First-principles data

Formula	Symmetry	Case	Method	Remark	Highest optical phonon frequency at Γ [cm-1]
MgGeN₂ (magnesium germanium nitride)	R3m, no. 160	(0001) biaxial strain, ε = +0.8%	DFT (PBEsol)	without LO-TO splitting	812
Mn₃ZnF₈	P4̄2m, no. 111	-	PET-OMat-S (machine-learned potential)	without LO-TO splitting	452